Computed values

- Zr3Ta2C5 (space group R-3m, rhombohedral): isotropic Eliashberg theory in r²SCAN superconducting temperature by isotropic Eliashberg theory 3.6 K
- ScHf2Sn (space group Cmcm, orthorhombic): isotropic Eliashberg theory in r²SCAN superconducting temperature by isotropic Eliashberg theory 0.0 K
- Pr2Er3Se6 (space group C2/m, monoclinic): isotropic Eliashberg theory in r²SCAN superconducting temperature by isotropic Eliashberg theory 0.3 K
- LuPtSn (space group P-62m, hexagonal): isotropic Eliashberg theory in r²SCAN superconducting temperature by isotropic Eliashberg theory 0.0 K